optB88-vdW//r2SCAN+rVV10 gives HfCl4 adsorbed on a full inhibitor layer of phenylphosphonic acid (bound by PhPO3H2 → PC6H6O3* + ½ H2; 2.0 per nm²), less one molecule per cell, on bare W(110) (1.48 nm² cell) (remark: not checked against measurements) a molecular adsorption energy (negative if bound) of -2.76 eV.